With DFT-PBEsol, we obtain for O1 Se3 Sr4 (Pm-3m) (remark: doubtful: the cell and its end members may not have kept one structure) a formation energy referenced to the Fm-3m phases of SrO and SrSe of 223.2 meV per atom.

Calculations on Sr2SeO (P4/mmm) with DFT-PBE (remark: doubtful: the cell and its end members may not have kept one structure) yield a formation energy referenced to the Fm-3m phases of SrO and SrSe of 339.8 meV per atom.